Computed values

Crystal  Space group  System  Method  Remark  Result
gas-phase dissociative ionization e⁻ + CuCl(SMe2) → CuCl⁺ + Me2S + 2 e⁻  -  -  ωB97M-V//ωB97X-D3(BJ)  not checked against measurements  thermochemical threshold energy at 0 K 11.74 eV
gas-phase reaction Ru2Cl8 → 2 RuCl4  -  -  PBE0-D3(BJ)  not checked against measurements; a ground state's spin is unsure  dissociation enthalpy at 298 K 99.6 kJ/mol; reaction entropy at 298 K and 1 bar 173 J/(mol K)
one additional In atom in an amorphous SiO2 network carrying one OH group per six Si atoms  -  charge state 0, averaged over the lowest-energy site in each cell  DFT (r2SCAN)  not checked against measurements; the glass is a bond-switching model  solution energy (against bulk In) 1.89 eV; solution energy (against a free In atom) -0.51 eV
δ-dinickel silicide  -  -  rev-vdW-DF2  -  shortest Ni-Ni distance 2.567 Å; shortest Ni-Si distance 2.299 Å; shortest Si-Si distance 3.153 Å
interstitial O in amorphous In-Ga oxide (In:Ga = 1:1)  -  at a site where it rests at charge 0 as a peroxide ion, with O bonded to In at 2.17 Å, In at 2.19 Å, and O bonded to Ga at 1.96 Å, Ga at 2.20 Å, In at 2.29 Å  DD-PBE0  a learned potential made the glass; not checked against measurements, and a related check on crystals missed; one site in one model  transition level below conduction band (0/-2) 1.38 eV; transition level above valence band (0/-2) 2.39 eV
clean (110) surface of tungsten  -  reaction Hf(NO3)4 → HfN4O12* (with its ring open) at a full inhibitor layer of aniline (bound by aniline → C6H6N* + ½ H2; 2.0 per nm²), 1.48 nm² of surface per supercell  optB88-vdW//r2SCAN+rVV10  not checked against measurements; from a constrained structure, not a true saddle  transition-state energy (relative to the separated reactants) -3.89 eV
aluminium nitride  -  Ge-on-N substitution, charge +1, spin 1, about Cs symmetry, nucleus: N with 4 Al at 1.86 to 1.90 Å, 3.05 Å from the atom with the most spin, mean of 2 alike  PBEsol on HSE06 geometries  -  isotropic ¹⁴N hyperfine coupling a 7.10 MHz; axial ¹⁴N hyperfine coupling b (A∥ = a + 2b) 2.24 MHz; quadrupole coupling eQVzz/h of ¹⁴N 0.26 MHz; net spin on the atom (in its Voronoi cell) 0.091 electrons
aluminium  Fm-3m  Si-H pair (Si on Al's site and interstitial H), 108-site supercell, pair separation 3.26 Å, 2 common host neighbors, H coordinated by 4 Al  RPBE on rescaled r2SCAN geometries  not checked against measurements; takes r2SCAN's k-mesh correction, which is too large for this functional  binding energy (positive if they attract) -0.014 eV
individual Mg atom on the (111) surface of Cu  -  prior to any reaction with the substrate  RPBE  the same calculation in r2SCAN+rVV10 missed its lab check  binding energy against the free atom (positive if bound) 1.35 eV
amorphous Al2O3 on SnO(001)  -  model's 3 Al atoms bonded to four O and one Sn in the amorphous Al2O3 in a stack  PBEsol on HSE06+D3(BJ) geometries  atoms' shifts narrowly missed their lab check; one small model of the interface; the frozen core made Al's shifts 12% off in test molecules  mean initial-state Al 2p binding-energy shift (relative to the mean line inside the amorphous Al2O3) 0.15 eV; lowest initial-state Al 2p binding-energy shift (relative to the mean line inside the amorphous Al2O3) -0.28 eV; highest initial-state Al 2p binding-energy shift (relative to the mean line inside the amorphous Al2O3) 0.93 eV
the reaction CCC* → C2* + C* on Al-terminated Al3Ta(110)  -  -  harmonic transition-state theory on optB88-vdW//rev-vdW-DF2  the same calculation in rev-vdW-DF2 missed its lab check on barriers; the surface itself rearranges  log10 of the forward rate constant in s⁻¹ (200 °C) -17.1; log10 of the forward rate constant in s⁻¹ (300 °C) -11.8; log10 of the forward rate constant in s⁻¹ (400 °C) -8.1; log10 of the backward rate constant in s⁻¹ (300 °C, per site at unit coverages) 6.0
aqueous cleavage of the Si-O bond of Si(OH)2-O in the ring Si(OH)2O(Si(OH)2O)3 (a cluster model of SiO2) by acid hydrolysis with H3O⁺  -  explicit solvation by 3 further H2O, 1 mol dm⁻³ etchant, by an associative mechanism  r2SCAN-D4/SMD//B3LYP-D4  this method missed its lab check; probably too high, as the hydronium must stay beside the bond  Gibbs energy barrier at 25 °C (largest rise from the reactants or any minimum reached first) 81.1 kJ/mol; log10 of the Eyring rate per bond in s⁻¹ (25 °C, 1 mol/L of etchant) -1.4